Computed values

At the HSE06 + SOC level, holes in the valence band of Cu3NbTe3Se (R3m, no. 160) shows a thermoelectric power (TEP) at 900 K with doping of 1e+18 per cubic centimetre of 554 μV/K, a thermoelectric power (TEP) at 900 K with doping of 1e+19 per cubic centimetre of 359 μV/K, a thermoelectric power (TEP) at 900 K with doping of 1e+20 per cubic centimetre of 190 μV/K and a thermoelectric power (TEP) at 900 K with doping of 1e+21 per cubic centimetre of 100 μV/K.